First-principles data

reaction IrCp(CO)2* → Ir(CO)2* + (Cp)* on Ir(211) precovered with 7.7 O per nm², 1.82 nm² cell by optB88-vdW//rev-vdW-DF2 (remark: the same calculation in rev-vdW-DF2 missed its lab check on clean surfaces' barriers; the barrier may be too high, as the path starts above the reactants' lowest state; no saddle was found on the path; the clean surface's value is doubtful) -> ΔE_max of the proposed path (covered − clean surface, gas-phase reference) 3.07 eV
reaction Ni(iPr-dad)2* → Ni(iPr-dad)* + iPr-dad* on Al/Ni-terminated NiAl(110) precovered with 12.2 Al per nm², 1.64 nm² cell, iPr-dad: 1,4-diisopropyl-1,4-diazabutadiene by RPBE//rev-vdW-DF2 (remark: the barrier may be too high, as the path starts above the reactants' lowest state; no saddle was found on the path; it binds differently on the clean surface; the clean surface's value is doubtful) -> ΔE_max of the proposed path (covered − clean surface, gas-phase reference) 0.59 eV
reaction Si2Cl6* → 2 SiCl3* on Si-terminated Mo3Si(110) precovered with 3.0 N(CH3)2 per nm², 1.35 nm² cell by optB88-vdW//rev-vdW-DF2 (remark: the same calculation in rev-vdW-DF2 missed its lab check on clean surfaces' barriers; the layer rearranges into a higher form than its reference, and a lower one may exist; no saddle was found on the path; it binds differently on the clean surface; the clean surface's value is doubtful) -> ΔE_max of the proposed path (covered − clean surface, gas-phase reference) 0.87 eV